{"formula": "AlZn3CuSe2S3", "sg": "C222", "xc": "HSE06", "calculated band gap [eV]": 2.57}